Crystal	Space group	Theory	Mean electron effective mass [electron masses]
YBrCl$_2$	C2/m	r2SCAN+rVV10	1.20
Zn$_2$MoO$_4$(SeO$_3$)	P2$_1$	r²SCAN	4.50
Lu$_3$SCl$_7$	P3m1	r2SCAN+rVV10	1.20
Y$_3$Si$_2$O$_8$Cl	Pnma	r²SCAN	1.30